{"formula": "La₂PdCu₆Al₃", "sg": "P2/m", "xc": "r²SCAN", "average partial charge on lanthanum by Bader partitioning [e]": 1.46, "average partial charge on palladium by Bader partitioning [e]": -1.01, "average partial charge on copper by Bader partitioning [e]": -0.72, "average partial charge on aluminum by Bader partitioning [e]": 0.81}
{"formula": "Co₆NiPt₁₂", "sg": "R3̄", "xc": "r²SCAN", "nearest-neighbour bond length d(Co–Pt) [Å]": 2.62, "nearest-neighbour bond length d(Ni–Pt) [Å]": 2.72}